DFT results

[transition-state theory on r²SCAN+rVV10 (no better than guessing on published processes)] bare TiN(100) versus amorphous SiO2 with 4.1 OH per nm², initial uptake of tetrakis(dimethylamido)molybdenum after the inhibitor aniline (100 Pa; a layer with a one-molecule gap in each cell wherever it stays), precursor at 10 Pa (remark: this method missed its lab check on sticking probabilities; first steps on ideal surfaces, not a film's selectivity; one patch of a glass that a learned potential made; the slab has a lower form; this approach missed its lab check on selectivity; uptake on SiO2 may be too high; uptake on TiN(100) is rough): log₁₀(r(TiN(100))/r(SiO₂)), T = 150 °C = -22.1, log₁₀(r(TiN(100))/r(SiO₂)), T = 250 °C = -19.9, log₁₀(r(TiN(100))/r(SiO₂)), T = 350 °C = -18.4